Computed values

Pb<sub>2</sub>TiTcO<sub>6</sub> (C2/m) was studied in HSE06, where its formation energy from the elements equals -1.84 eV per atom.

La<sub>4</sub>Ni<sub>7</sub>Sn<sub>8</sub> (P-42m) was studied in r²SCAN, where its formation energy from the elements equals -0.58 eV per atom.

Within r²SCAN, ZnTaWO<sub>6</sub> (Cmmm) is found to have a formation energy from the elements of -2.42 eV per atom.

Na<sub>2</sub>CuFeO<sub>4</sub> (P2<sub>1</sub>/m) was studied in r²SCAN+U, where its formation energy from the elements equals -1.49 eV per atom.

Within r²SCAN+U, V<sub>8</sub>O<sub>9</sub> (P-1) is found to have a formation energy from the elements of -2.24 eV per atom.

Within r²SCAN, Be2FeN2 (P-3m1) is found to have a formation energy from the elements of -0.69 eV per atom.

Within r²SCAN, ErAl<sub>3</sub>C<sub>3</sub> (P6<sub>3</sub>/mmc) is found to have a formation energy from the elements of -0.47 eV per atom.

Na<sub>5</sub>AuSb<sub>2</sub> (P6<sub>3</sub>/mmc) was studied in r²SCAN, where its formation energy from the elements equals -0.55 eV per atom.

Pb4Cu(SO4)2(OH)6 (P-1) was studied in r²SCAN+rVV10, where its formation energy from the elements equals -1.35 eV per atom.

Within r²SCAN+U, LiV<sub>4</sub>O<sub>8</sub> (Pm) is found to have a formation energy from the elements of -2.45 eV per atom.

CsNiCrBr<sub>6</sub> (F-43m) was studied in PBE, where its formation energy from the elements equals -0.69 eV per atom.

In experiments on WO2Cl2 (Immm), the formation enthalpy is -780.3 kJ/mol (298.15 K). WO2Cl2 (Pnma) was studied in PBE, where its formation energy from the elements equals -1.65 eV per atom.

MnTiO<sub>2</sub>F<sub>4</sub> (P1) was studied in r²SCAN+U, where its formation energy from the elements equals -2.84 eV per atom.

Ar4CsKTe (R3m) was studied in r²SCAN, where its formation energy from the elements equals -0.48 eV per atom.

RbCaAs (P4/nmm) was studied in PBE, where its formation energy from the elements equals -0.85 eV per atom.

Cs<sub>2</sub>Sr<sub>8</sub>S<sub>9</sub> (R-3m) was studied in r²SCAN, where its formation energy from the elements equals -2.22 eV per atom.